Simulation summary

A neutral C interstitial defect (C_{i}) in TaMoN2 in P-3m1, #164 (36-atom host supercell, chemical potentials taken from the elemental phases) was studied in MACE-MPA-0 (machine-learned potential), where its ΔE_f equals 4.62 eV. Within DFT-PBEsol, a neutral Ge-site vacancy (V_{Ge}) in ordered MgSn0.5Ge0.5O3 in R3, #146 (40-atom host supercell, chemical potentials taken from the elemental phases) is found to have a ΔE_f of 11.65 eV. Within DFT (LDA), a neutral Ge-on-Si antisite (Ge_{Si}) in ordered Ge0.75Si0.25 in P3m1, #156 (36-atom simulation cell, Ge-rich chemical potentials) (remark: doubtful: it includes the strain energy of another functional's geometry) is found to have a ΔE_f of 0.10 eV. A neutral Pt-on-Bi antisite in NiAs-type PtBi in P63/mmc (32-atom cell, Pt-rich) was studied in PET-OMat-S (machine-learned potential), where its ΔE_f equals 0.87 eV. Within DFT-PBEsol, a neutral P-on-As antisite (P_{As}) (site 1 of 3) in Ga6NP2As3 in Cm, #8 (36-atom host supercell, chemical potentials taken from the elemental phases) (remark: doubtful: it includes the strain energy of another functional's geometry) is found to have a ΔE_f of -0.26 eV. Within SevenNet-l3i5 (machine-learned potential), a neutral O-site vacancy (V_{O}) (site 3 of 5) in ordered Mg0.2Zn0.8O in R3m, #160 (30-atom host supercell, chemical potentials taken from the elemental phases) is found to have a ΔE_f of 4.51 eV. A neutral Ge interstitial in 4H-Ge in P63/mmc (32-atom cell, from the pure elements) was studied in DFT-PBEsol (remark: doubtful: it includes the strain energy of another functional's geometry), where its ΔE_f equals 2.11 eV. Within optB88-vdW, a neutral H interstitial in Ga4PSb3 in Amm2 (32-atom cell, from the pure elements) (remark: doubtful: it includes the strain energy of another functional's geometry) is found to have a ΔE_f of 1.34 eV. Within PET-OMat-S (machine-learned potential), a neutral Bi-site vacancy (V_{Bi}) (site 1 of 2) in a sheet of Bi2InSbTe6 (20-atom host supercell, chemical potentials taken from the elemental phases) is found to have a ΔE_f of 1.79 eV. A neutral Sc-on-Sn antisite (Sc_{Sn}) in ScLiSn in F-43m, #216 (24-atom host supercell, chemical potentials taken from the elemental phases) was studied in DFT-PBEsol (remark: doubtful: it includes the strain energy of another functional's geometry), where its ΔE_f equals 4.09 eV. Within MACE-MPA-0 (machine-learned potential), a neutral Ge-site vacancy (V_{Ge}) in ordered Si0.5Ge0.5 in P3m1, #156 (36-atom simulation cell, Si-rich chemical potentials) is found to have a ΔE_f of 2.79 eV. A neutral Si-site vacancy (V_{Si}) (site 4 of 4) in ordered Hf0.5Ti0.5IrSi2 in Pm, #6 (32-atom host supercell, chemical potentials taken from the elemental phases) was studied in DFT-PBEsol, where its ΔE_f equals 0.42 eV. Within SevenNet-l3i5 (machine-learned potential), a neutral Cu interstitial defect (Cu_{i}) in In2GeSiO7 in Cm, #8 (33-atom host supercell, chemical potentials taken from the elemental phases) is found to have a ΔE_f of 2.39 eV. A neutral Ge vacancy (next to 1 C) in Ge3Si3C2 in P3m1 (32-atom cell, from the pure elements) was studied in DFT-r2SCAN (remark: doubtful: it includes the strain energy of another functional's geometry), where its ΔE_f equals -0.72 eV. A neutral N-site vacancy (V_{N}) (next to 3 Cr and 3 Mo) in WMo2CrN4 in P-3m1, #164 (32-atom host supercell, chemical potentials taken from the elemental phases) was studied in DFT-PBE, where its ΔE_f equals 1.15 eV. Within SevenNet-l3i5+D3(BJ) (machine-learned potential), a neutral Zn interstitial in Zn6SSe4Te in P3m1 (36-atom cell, from the pure elements) is found to have a ΔE_f of 1.23 eV.